- YHI2 in P63/mmc: optB88-vdW lowest optical phonon frequency at Γ (imaginary shown as negative) 19.12 1/cm
- rhombohedral Sb2S2Se in R-3m, P = 1.5 GPa: r²SCAN+D3(BJ) lowest optical phonon frequency at Γ (imaginary shown as negative) 57.35 1/cm
- orthorhombic SnSr3BaGe3 in Pmm2: DFT-HSE06 (remark: without LO-TO splitting) highest Γ-point phonon frequency 191 1/cm
- trigonal CdScTlF6 in P312, in the CsScCdF6 lattice: DFT-HSE06 calculated smallest direct gap 6.434 eV